At the rev-vdW-DF2 level, AlCl₃ on unpassivated IrO₂(110) (coverage 0.83 per nm², intact) (remark: the same calculation in r2SCAN+rVV10 missed its lab check; partly dissociated, with a bond stretched by over 18%; the thin slab distorts) shows an adsorption energy (against half a free Al2Cl6 molecule) of -3.14 eV.
At the HSE06 hybrid DFT level, a Ta interstitial in monoclinic HfO$_{2}$ (space group P2$_{1}$/c, monoclinic) (remark: a lower state may be missing; spin-orbit coupling matters here, and is left out; less sure for a partly filled d or f shell; the host's gap may be too narrow; this method missed its lab check) shows a transition level above valence band (+4/+3) of 3.05 eV, a transition level below conduction band (+4/+3) of 2.63 eV, a transition level above valence band (+3/+2) of 3.35 eV, a transition level below conduction band (+3/+2) of 2.34 eV, a transition level above valence band (+2/+1) of 4.11 eV and a transition level below conduction band (+2/+1) of 1.58 eV.